Computed values

With r2SCAN, of the electrons alone, we obtain for KAuTe (Pmma, orthorhombic) a refractive index (RI) of 2.273. With r2SCAN, of the electrons alone, at long wavelengths, we obtain for Co3RhP8 (P1, triclinic) a refractive index (RI) of 4.635 and an optical birefringence of 0.183. With r2SCAN, of the electrons alone, at long wavelengths, we obtain for Ca2BN2(N3) (R-3m) a refractive index (RI) of 1.797 and an optical birefringence of 0.348. With r2SCAN, of the electrons alone, at long wavelengths, we obtain for Na2PbSnF6 (R3, rhombohedral) a refractive index (RI) of 1.649 and an optical birefringence of 0.003. With r2SCAN, of the electrons alone, we obtain for Ag2GeS3 (Cmc21, orthorhombic) a refractive index (RI) of 2.682 and an optical birefringence of 0.144. With r2SCAN, of the electrons alone, at long wavelengths, we obtain for Y3Sc2Ga3O12 (Ia-3d) a refractive index (RI) of 1.975 and an optical birefringence of 0.000. Measurements on Y3Sc2Ga3O12 (Ia-3d) find a refractive index of 1.92 (garnet, at 1064 nm). Calculations on Ra2BaI3F3 (Cmme, orthorhombic) with r2SCAN, of the electrons alone, at long wavelengths yield a refractive index (RI) of 1.851 and an optical birefringence of 0.030. With r2SCAN, of the electrons alone, at long wavelengths, we obtain for K3MgF5 (P4/mmm, tetragonal) a refractive index (RI) of 1.396 and an optical birefringence of 0.000. With r2SCAN, of the electrons alone, at long wavelengths, we obtain for Bi4O7 (P212121, orthorhombic) a refractive index (RI) of 2.551 and an optical birefringence of 0.128. With r2SCAN, of the electrons alone, we obtain for LiZnI7 (P1, triclinic) a refractive index (RI) of 2.269. With r2SCAN, of the electrons alone, at long wavelengths, we obtain for Sr3CdZn5O9 (Cc, monoclinic) a refractive index (RI) of 1.972 and an optical birefringence of 0.026. Calculations on KNaB2O4 (P1, triclinic) with r2SCAN, of the electrons alone, at long wavelengths yield a refractive index (RI) of 1.526 and an optical birefringence of 0.103.